1. Sr2PbMnBr8 (space group P2/m, no. 10): r2SCAN+U+rVV10 shifted to the HSE06 gap E_onset (direct absorption, α = 1/μm) 4.51 eV, theoretical E_onset − E_g 0.24 eV, E_onset (direct absorption, α = 10/μm) 4.62 eV, α_direct at λ = 589 nm 0.00 per μm, ideal solar conversion efficiency of a 0.5 micron thick PV cell without phonon-assisted absorption 0.0 %
2. C7H12N12O4S (space group P-1, no. 2): r2SCAN+rVV10 shifted to the HSE06 gap E_onset (direct absorption, α = 1/μm) 3.64 eV, theoretical E_onset − E_g 0.08 eV, E_onset (direct absorption, α = 10/μm) 3.71 eV, α_direct at λ = 589 nm 0.00 per μm, ideal solar conversion efficiency of a 0.5 micron thick PV cell without phonon-assisted absorption 0.8 %
3. RaSrSe2 (space group R-3m, no. 166): r2SCAN+rVV10 shifted to the HSE06 gap E_onset (direct absorption, α = 1/μm) 3.31 eV, theoretical E_onset − E_g 0.36 eV, E_onset (direct absorption, α = 10/μm) 3.52 eV, α_direct at λ = 589 nm 0.00 per μm, ideal solar conversion efficiency of a 0.5 micron thick PV cell without phonon-assisted absorption 1.9 %
4. T1-phase NaNbO3 (space group Cmcm): r2SCAN shifted to the HSE06 gap E_onset (direct absorption, α = 1/μm) 3.71 eV, theoretical E_onset − E_g 0.57 eV, E_onset (direct absorption, α = 10/μm) 3.97 eV, α_direct at λ = 589 nm 0.00 per μm, ideal solar conversion efficiency of a 0.5 micron thick PV cell without phonon-assisted absorption 0.7 %
5. C8H20Cl2CoN4O4 (space group P-1): r2SCAN+rVV10 shifted to the HSE06 gap E_onset (direct absorption, α = 1/μm) 5.48 eV, theoretical E_onset − E_g 1.25 eV, E_onset (direct absorption, α = 10/μm) 5.63 eV, α_direct at λ = 589 nm 0.00 per μm, ideal solar conversion efficiency of a 0.5 micron thick PV cell without phonon-assisted absorption 0.0 %
6. K2TlBr3 (space group Immm, no. 71): r2SCAN+rVV10 shifted to the HSE06 gap E_onset (direct absorption, α = 1/μm) 4.47 eV, theoretical E_onset − E_g 0.03 eV, E_onset (direct absorption, α = 10/μm) 4.49 eV, α_direct at λ = 589 nm 0.00 per μm, ideal solar conversion efficiency of a 0.5 micron thick PV cell without phonon-assisted absorption 0.0 %
7. KBa2Ni2F9 (space group R3m): r2SCAN+U shifted to the HSE06 gap E_onset (direct absorption, α = 1/μm) 6.44 eV, theoretical E_onset − E_g 0.07 eV, E_onset (direct absorption, α = 10/μm) 6.77 eV, α_direct at λ = 589 nm 0.00 per μm, ideal solar conversion efficiency of a 0.5 micron thick PV cell without phonon-assisted absorption 0.0 %
8. Tl2ZnFeF6 (space group Immm): r2SCAN+U shifted to the HSE06 gap E_onset (direct absorption, α = 1/μm) 4.98 eV, theoretical E_onset − E_g 1.78 eV, E_onset (direct absorption, α = 10/μm) 5.22 eV, α_direct at λ = 589 nm 0.00 per μm, ideal solar conversion efficiency of a 0.5 micron thick PV cell without phonon-assisted absorption 0.0 %
9. AgMgVO4 (space group I-4, no. 82): r2SCAN shifted to the HSE06 gap E_onset (direct absorption, α = 1/μm) 4.18 eV, theoretical E_onset − E_g 0.04 eV, E_onset (direct absorption, α = 10/μm) 4.37 eV, α_direct at λ = 589 nm 0.00 per μm, ideal solar conversion efficiency of a 0.5 micron thick PV cell without phonon-assisted absorption 0.0 %
10. C9H6N3O7Tb (space group P-1, no. 2): r2SCAN+rVV10 shifted to the HSE06 gap (remark: 4f levels left out) E_onset (direct absorption, α = 1/μm) 3.27 eV, theoretical E_onset − E_g 0.02 eV, E_onset (direct absorption, α = 10/μm) 3.40 eV, α_direct at λ = 589 nm 0.00 per μm, ideal solar conversion efficiency of a 0.5 micron thick PV cell without phonon-assisted absorption 2.4 %
11. Sr3CuNb2O9 (space group C2/m, no. 12): r2SCAN shifted to the HSE06 gap E_onset (direct absorption, α = 1/μm) 4.21 eV, theoretical E_onset − E_g 0.29 eV, E_onset (direct absorption, α = 10/μm) 4.73 eV, α_direct at λ = 589 nm 0.00 per μm, ideal solar conversion efficiency of a 0.5 micron thick PV cell without phonon-assisted absorption 0.0 %
12. Li4AlCr3O8 (space group P2/m, no. 10): r2SCAN+U shifted to the HSE06 gap E_onset (direct absorption, α = 1/μm) 5.27 eV, theoretical E_onset − E_g 0.11 eV, E_onset (direct absorption, α = 10/μm) 5.59 eV, α_direct at λ = 589 nm 0.00 per μm, ideal solar conversion efficiency of a 0.5 micron thick PV cell without phonon-assisted absorption 0.0 %